{"formula": "Si2Cl6* → SiCl2SiCl3* + Cl* on the Si-terminated Mo3Si(110) surface with 3.0 CO/nm² preadsorbed", "case": "slab area 1.35 × 10⁻¹⁴ cm² per cell", "xc": "rev-vdW-DF2", "remark": "DFT didn't follow the whole path", "d(Si–Cl) at the transition state for the bond being cleaved [Å]": 2.14, "magnitude of the TS imaginary frequency with the slab atoms held fixed [1/cm]": 36, "net Bader charge on the adsorbate in the activated complex [e]": -0.26, "ZPE correction to E_a,fwd [eV]": -0.02}
{"formula": "the aqueous cleavage of the Si-O bond of SiF3-OSn(OH)3 (a cluster model of a silicate of Sn) by H3PO4", "case": "3 further explicit waters, etchant at 1 mol/L, associative path", "xc": "ωB97M-V/SMD//B3LYP-D4", "remark": "this method missed its lab check; the metal has fewer neighbors than in many solids, so may react far more easily than its film; the metal may hold too few waters; forms with a further bridge, which can be much lower, were left out", "maximum Gibbs energy rise from the reactants or any minimum to a later transition state at 25 °C [kJ/mol]": 35.1, "log10 of the pseudo-first-order Eyring rate constant per bond in s⁻¹ at 25 °C and 1 mol/L etchant": 6.6}
{"formula": "otherwise bare Si0.5Ge0.5(001)-2×1 surface, biaxially strained by −2.0% to match the in-plane lattice of Si", "case": "reaction SnH3* → SnH2* + H* (decomposition of an adsorbed fragment; the group's H moves to a surface Si atom that is three or more bonds from its site, and its Sn atom bonds to a surface Si atom that is two bonds from its site) at the two atoms of one dimer (Si-SnH3 and Si-H), slab model with a 2.36 nm² lateral cell", "xc": "transition-state theory on HSE06-D3(BJ)//r2SCAN+rVV10", "remark": "r2SCAN+rVV10 missed its lab check on barriers; a state with two lone dangling bonds may have a lower, spin-polarized form; one random arrangement of the alloy", "log10[k(400 °C)/s⁻¹]": 10.0, "log10[k(600 °C)/s⁻¹]": 10.6, "log10[k(800 °C)/s⁻¹]": 10.9, "log10[k(1000 °C)/s⁻¹]": 11.2}
{"formula": "Dy2O3", "sg": "Ia-3", "case": "Zr on Dy's site, on the 8a site with 6 O neighbours at a mean 2.28 Å, in the growth that favours it most, with chemical potentials relative to the elements of -0.18 eV for Zr and -1.01 eV for Dy", "xc": "r2SCAN with HSE06 band edges", "remark": "the guest's 4f shell is frozen; not checked against measurements", "midgap formation energy [eV]": -1.46}
{"formula": "rutile titanium dioxide", "sg": "#136", "case": "fluorine atom occupying an oxygen lattice site next to a magnesium atom occupying a titanium lattice site, charge 0, spin 1/2, about C1 symmetry, nucleus: Ti with 5 O at 1.81 to 2.06 Å and 1 F at 2.09 Å, 2.06 Å from the atom with the most spin", "xc": "hybrid DFT (HSE06)", "remark": "this charge is never the stable one", "spin-up minus spin-down p occupation in the atom's PAW sphere [electrons]": -0.003, "d-projected spin magnetization within the atom's PAW sphere [electrons]": -0.021}
{"formula": "amorphous InGaZnO_x (In/Ga/Zn molar ratio 2/1/3)", "case": "O atom (bonded to 2 Ga and 1 Zn; 3.10 Å from the defect) at interstitial H (charge +1; as a hydroxyl; nearest metals Zn at 2.4 Å, Zn at 2.5 Å, Zn at 2.6 Å, Ga at 2.9 Å and Zn at 3.2 Å)", "xc": "DFT (r2SCAN)", "remark": "such values missed their lab check; a learned potential made the glass; includes a lasting rearrangement of the glass", "C_Q (e²qQ/h) of ¹⁷O [MHz]": 4.55, "EFG tensor asymmetry": 0.59}
{"formula": "4H-SiC", "sg": "P63mc", "case": "B on C's site next to Mg on Si's site, on the hexagonal site of Si and the quasi-cubic site of C, net spin 2 μB at charge +1 and 1 μB at charge 0, in a metastable form at charge +1", "xc": "hybrid DFT (HSE06)", "remark": "one charge is never the lowest (negative U)", "(+/0) charge transition level above the VBM [eV]": 0.27, "donor ionization energy (+/0) [eV]": 2.87}
{"formula": "polar orthorhombic (Pca21) HfO2 with Y on 6.25% of the cation sites and Ta on 6.25% of the cation sites", "case": "(001) film at -2% biaxial strain, one quasi-random Hf28Y2Ta2O64 cell, uniform polarization reversal through the tetragonal structure", "xc": "HSE06 on r2SCAN+rVV10 geometries", "remark": "not checked against measurements", "switching barrier E_b [meV per formula unit]": 68.0}
{"formula": "HfZrO4", "sg": "Pc", "case": "C on O's site next to interstitial H, on the O site with 1 Hf + 2 Zr neighbours at a mean 2.11 Å, net spin 0 μB at charge +1 and 1 μB at charge 0", "xc": "DFT (r2SCAN)", "remark": "a lower electronic state was found; one charge is never the lowest (negative U); the carrier changes its orbital on the way; one vibration describes it poorly; from an extrapolated curve; such barriers missed their lab check, and real ones can be far lower", "classical electron capture barrier at charge +1 from the configuration coordinate diagram [eV]": 0.12, "activation barrier for capture of an electron at charge +1, Marcus model [eV]": 0.02}
{"formula": "hexagonal gallium nitride", "case": "beryllium atom occupying a gallium lattice site next to a beryllium atom occupying a gallium lattice site, most stable configuration of each charge state", "xc": "hybrid DFT (HSE06)", "remark": "not checked against measurements", "formation energy change ΔE_form at the VBM for defect charge -1 and a -1.5% hydrostatic change in cell volume [meV]": -201, "formation energy change ΔE_form at the VBM for defect charge -1 and a +1.5% hydrostatic change in cell volume [meV]": 184, "change in defect formation energy at -2% biaxial strain in the (001) plane for charge state -1, with the Fermi level at the VBM [meV]": -613, "change in defect formation energy at +2% biaxial strain in the (001) plane for charge state -1, with the Fermi level at the VBM [meV]": 394, "ΔE_form (-1% strain, uniaxial stress ∥ [100], q = -1, E_F at VBM, most stable orientation) [meV]": -139, "ΔE_form (+1% strain, uniaxial stress ∥ [100], q = -1, E_F at VBM, most stable orientation) [meV]": 58}
{"formula": "fluorinated monoclinic HfO2(001), with 7.6 bridging F per nm²", "case": "F atom (bonded to 2 Hf of the surface) of reacted NF3 (split into NO (with O from the slab, with no bond to the surface) and 3 × F (on Hf)), coverage 0.95 per nm²", "xc": "PBEsol ΔSCF on r2SCAN+rVV10 geometries", "remark": "its lab check passed, but had no case like this; one of several forms of this termination; the surface is metastable, as it has a lower form; other products may be lower", "F 1s core ionization energy (relative to the vacuum level of the surface with no adsorbate, calibrated using one experimental peak) [eV]": 691.90}
{"formula": "amorphous SiO2 on amorphous InGaZnO4", "case": "O atom (bonded to 2 Ga at 1.81 to 1.82 Å with an angle of 151°; 1.9 Å from the defect's centre; 3.9 Å into the amorphous InGaZnO4 from the interface) at a Ga vacancy with added 2 H (charge -1; 2.4 Å into the amorphous InGaZnO4 from the interface) in a stack", "xc": "r2SCAN ΔSCF on HSE06 geometries", "remark": "atoms' shifts narrowly missed their lab check; one small model of the interface; includes a wider rearrangement of the stack; atoms move off their sites", "core-level shift (CLS) of O 1s from its mean binding energy inside the pristine (defect-free) amorphous InGaZnO4 [eV]": -0.18}
{"formula": "bare TiN(100)", "case": "surface Ti atom (bonded to 5 N, and to S of the adsorbate; level with the adsorbate-free surface's top heavy atom) beside reacted SOCl2 (split into OS (on Ti) and 2 × Cl (on Ti)), coverage 0.86 per nm²", "xc": "r2SCAN ΔSCF on r2SCAN+rVV10 geometries", "remark": "its lab check passed, but had no case like this; other products may be lower", "E_B(Ti 2p3/2) − E_B(substrate Ti 2p3/2) [eV]": 0.31, "ΔBE_initial(Ti 2p3/2) vs. substrate peak [eV]": 0.26, "final-state component of the Ti 2p3/2 CLS (referenced to the substrate line) [eV]": 0.05}
{"formula": "polar Pca2₁ phase of HfO2 with 6.25 cat.% Sr and compensating vacancies on 3.12% of O sites", "case": "film orientation (001), biaxial strain 0%, one Hf30Sr2O62 SQS, switching path: uniform, polar ↔ spacer layer swap", "xc": "r2SCAN+rVV10", "mean anion–cation relative displacement [Å]": 0.511, "path-averaged effective charge of an anion [e]": -1.96}
{"formula": "Al(C2H5)3 adsorbed on Al-terminated RuAl(100) precovered with 2.5 Me-amd per nm²", "case": "1.61 nm² cell, Me-amd: N,N'-dimethylacetamidinate", "xc": "r2SCAN+rVV10//rev-vdW-DF2", "remark": "the same calculation in rev-vdW-DF2 missed its lab check on clean surfaces; the clean surface's cell may differ in width", "E_ads − E_ads(clean surface), positive if weaker [eV]": 0.61}
{"formula": "Si (silicon)", "sg": "#227", "case": "ordered Se-for-Si substitution (1 per 16 Si sites), R3m Si15Se cell, zero net charge, (111)[11-2] shear deformation with all other strains free to relax", "xc": "DFT (PBEsol)", "remark": "the cell distorts with no load, and only one orientation of that was followed; a metastable form, as the cell has a lower one with no load", "shear stress (true) at 7% applied shear strain [GPa]": 2.20, "shear stress (true) at 8.8% applied shear strain [GPa]": 2.62}
{"formula": "the aqueous reaction NH2OH + SiH(SiH3)(OSiH3)2 → SiH(ONH2)(OSiH3)2 + SiH4", "case": "undissociated molecules at 1 mol/L in pure water, no explicit solvent", "xc": "ωB97M-V/SMD//B3LYP-D4", "remark": "checked against only a few measurements", "reaction Gibbs energy Δ_rG at 25 °C [kJ/mol]": -121.4, "electronic energy difference ΔE_el (products minus reactants) [kJ/mol]": -125.4}
{"formula": "cubic ordered Mg0.125Zn0.875Se", "sg": "#216", "case": "arsenic atom occupying a selenium lattice site, ordered alloy, 16e Wyckoff site, 4-fold Zn coordination, average bond length 2.47 Å", "xc": "G₀W₀@r2SCAN + r2SCAN relaxation energies", "remark": "the host's gap may be too narrow; not converged with the cell's size; not checked against measurements", "(+/0) charge transition level above the VBM [eV]": 0.50, "acceptor ionization energy (0/−) [eV]": 0.80}
{"formula": "wurtzite GaN with Cr on 16.7% of the cation sites", "case": "stress-free, one quasi-random Ga40Cr8N48 cell, uniform polarization reversal through the layered hexagonal structure", "xc": "r2SCAN+rVV10", "transition-state volume per cation [Å^3]": 21.92, "c/a ratio at the transition state": 1.352, "theoretical electronic band gap (at the transition state) [eV]": 0.51}
{"formula": "gaseous IrClBr3", "case": "name: tribromochloroiridium", "xc": "G0W0@ωB97X-D3(BJ)//ωB97X-D3(BJ)", "remark": "not checked against measurements; a ground state's spin is unsure", "BE of occupied level 7 (levels counted from the highest, degeneracies grouped) [eV]": 12.1, "BE of occupied level 8 (levels counted from the highest, degeneracies grouped) [eV]": 12.2, "BE of occupied level 9 (levels counted from the highest, degeneracies grouped) [eV]": 12.5, "BE of occupied level 10 (levels counted from the highest, degeneracies grouped) [eV]": 13.2, "BE of occupied level 11 (levels counted from the highest, degeneracies grouped) [eV]": 13.6, "BE of occupied level 12 (levels counted from the highest, degeneracies grouped) [eV]": 13.7}
{"formula": "clean monoclinic ZrO2(-111) slab", "case": "surface Zr atom (bonded to 6 O, and to O and C of the adsorbate; 0.9 Å below the adsorbate-free surface's top heavy atom) beside intact adsorbed CO2, coverage = 0.75/nm2", "xc": "r2SCAN ΔSCF on r2SCAN+rVV10 geometries", "remark": "its lab check passed, but had no case like this; less sure for a transition metal in a compound", "E_B(Zr 3d5/2) − E_B(substrate Zr 3d5/2) [eV]": 0.24, "ΔBE_initial(Zr 3d5/2) vs. substrate peak [eV]": 0.16, "final-state component of the Zr 3d5/2 CLS (referenced to the substrate line) [eV]": 0.08}
{"formula": "V_Si close to the interface between nitrided SiO2 and the polar faces of 4H-SiC", "case": "3.2 Å into the 4H-SiC from interface 1, the Si face, (0001), of 4H-SiC against nitrided SiO2, at a site bonded to 4 C", "xc": "DFT (r2SCAN)", "remark": "one site in one model; the defect moves or rebonds away from this site; a broken-symmetry spin state; the same calculation in HSE06 missed its lab check", "effective Hubbard correlation energy U of the defect at charge -1 [eV]": 0.45}
{"formula": "β-gallium oxide", "case": "calcium atom occupying a gallium lattice site next to a tin atom occupying a gallium lattice site, charge state 0, at the Ga site coordinated by 6 O at 1.94–2.07 Å", "xc": "DFT (r2SCAN)", "average net Bader charge of 2 oxygen atoms at a distance of 1.5 Å from the defect centre [e]": -1.33, "average net Bader charge of 2 oxygen atoms at a distance of 2.5 Å from the defect centre [e]": -1.31, "net atomic charge from Bader analysis for one O atom 2.6 Å from the center of the defect [e]": -1.31, "net atomic charge from Bader analysis for one O atom 2.7 Å from the center of the defect [e]": -1.32, "net atomic charge from Bader analysis for one Ga atom 2.7 Å from the center of the defect [e]": 1.99, "net atomic charge from Bader analysis for one Ga atom 2.8 Å from the center of the defect [e]": 2.00}
{"formula": "reaction Ni(iPr-amd)2* → Ni(CH3CH(CH3)NC(CH2)NCH(CH3)CH3)(iPr-amd)* + H* on Ni/Si-terminated NiSi(111) precovered with 0.6 iPr-amd per nm²", "case": "1.54 nm² cell, iPr-amd: N,N'-diisopropylacetamidinate", "xc": "harmonic transition-state theory on RPBE//rev-vdW-DF2", "remark": "may be too fast, as any rise to the separated fragments isn't counted", "log10 of the reactive uptake coefficient at 300 °C, excluding site blocking by the layer": -36.8}
{"formula": "cubic CoSi (cobalt monosilicide)", "sg": "#198", "case": "substrate-free layer, 1.1 nm thick, parallel to the (100) plane, 20 atomic layers, Co/Si termination on both surfaces, each cut 0.87 Å above the next Co/Si layer, ordered N adlayer on the top surface at 5.2 atoms/nm², T = 300 K, transport along the higher-conductance in-plane <100> direction", "xc": "RPBE on rescaled r2SCAN geometries", "remark": "not checked against measurements; functionals differ widely on its moments", "conductance per unit width in the ballistic limit [G₀/nm]": 3.08, "ballistic conductance per unit cross-sectional area [×10¹⁵ S/m²]": 0.214, "bulk-normalized ballistic conductance per area": 2.84, "ratio of electrical conductivity to that of the bulk for a common constant relaxation time": 2.47, "majority-spin ballistic conductance fraction G_maj/(G_maj + G_min) [%]": 56, "ballistic conductance relative to the clean film along the same crystal direction": 0.772}
{"formula": "GaAs (F-43m) with Zr on 1.56% of the Ga sites (3.4×10²⁰ cm⁻³)", "case": "periodic array of neutral dopants, at the undoped r2SCAN lattice, no spin-orbit coupling", "xc": "DFT (r2SCAN)", "remark": "not checked against measurements; dopant states pin the Fermi level, so the carrier count is an estimate", "Zr character of the CBM [%]": 0.1, "minority-spin CBM minus majority-spin CBM [eV]": 0.003}
{"formula": "bare W(110)", "case": "band of the C-H stretch of CH bonded to two C and W (mixed with the C-H stretch of CH bonded to two C and two W; 2 modes per cell) at the reacting site after the step RuCp2 → Ru(C5H5)* + C5H5*, 1.1 nm² cell", "xc": "rev-vdW-DF2", "remark": "the product may have lower forms", "average bond length for the stretching mode [Å]": 1.093}
{"formula": "tetragonal HfSiO4 (hafnium silicate)", "sg": "#141", "case": "boron atom occupying a silicon lattice site next to an interstitial hydrogen atom, charge -1, spin 1/2, about C1 symmetry, nucleus: H with 1 O at 0.97 Å, part of the defect, 2.1 Å from the atom with the most spin", "xc": "hybrid DFT (HSE06)", "remark": "this charge is never the stable one", "isotropic hyperfine constant a of the ¹H nucleus [MHz]": -0.02, "¹H anisotropic hyperfine constant b (A∥ = a + 2b) [MHz]": 2.45, "Voronoi atomic spin population ρ [electrons]": 0.003}
{"formula": "hydroxylated (0001) slab of hexagonal La2O3 (OH coverage: 10.0 nm⁻²)", "case": "Cl atom (in Cl3Ti; bonded to Ti) of the adsorbed product of the step O-H* + TiCl4 → O-TiCl3* + HCl, coverage = 0.83/nm2", "xc": "r2SCAN ΔSCF on r2SCAN+rVV10 geometries", "remark": "not checked against measurements; one of several forms of this termination; the surface is metastable, as it has a lower form; the product may have lower forms", "Cl 2p3/2 BE shift, initial-state part (reference: Cl bonded to Ti in gas-phase TiCl4) [eV]": -3.47}
{"formula": "one adsorbed Sb atom on an Pd(100) substrate", "xc": "DFT (PBEsol)", "energy change on exchange with a surface atom [eV]": 0.547}
{"formula": "van der Waals stack of 5 MoSe2 sheets in the order AbA, BcB, AbA, CaC, AbA", "case": "registry given bottom first, anions in caps", "xc": "rev-vdW-DF2 with spin-orbit coupling", "remark": "not checked against measurements", "atom-averaged electrostatic potential of layer 2 minus that of layer 1 (counting from the bottom) [mV]": -40.9, "atom-averaged electrostatic potential of layer 3 minus that of layer 2 (counting from the bottom) [mV]": 52.1, "atom-averaged electrostatic potential of layer 4 minus that of layer 3 (counting from the bottom) [mV]": 52.7, "atom-averaged electrostatic potential of layer 5 minus that of layer 4 (counting from the bottom) [mV]": -61.2}
{"formula": "bilayer of α-In2Se3-type In2Te3 (fourfold side down) sliding from AbBcA BcCaB to AbBcA CaAbC stacking", "case": "registry given bottom first, anions in caps", "xc": "HSE06-D3(BJ) on r2SCAN+rVV10 geometries", "remark": "not checked against measurements; a layer's own planes slip at some shifts, so it may keep its form only by symmetry", "electrostatic potential step change (top − bottom, in vacuum) [mV]": -10.4, "switchable 2D polarization (half the absolute change in out-of-plane dipole moment per unit area) [pC/m]": 0.046}